crystal, symmetry, functional, bulk modulus [GPa]
hexagonal PtW2Ti2C3, P6_3/mmc, PBEsol, 297
hexagonal Ir4CoMn3, P6_3/mmc, r2SCAN, 215
triclinic Fe2(SO4)2(OH)2·7H2O, P1, r²SCAN+U+rVV10, 32
orthorhombic Bi2TlRb2F10, Pmmm, r2SCAN, 64
orthorhombic GaGeSb, Imma, r²SCAN+rVV10, 54
rhombohedral Fe3Mo4Ti, R-3m, r2SCAN, 198
tetragonal VNbSe8, P422, r2SCAN, 50
monoclinic Pd5NiB, Cm, r2SCAN, 169
Cu2InGaS4, I-42m, r2SCAN, 80
rhombohedral FeNi2SbO6, R3, r²SCAN+U, 199
cubic Al7CuRu16Cr8, Fm-3m, r2SCAN, 228
Y5Ni2, C2/c, r2SCAN, 55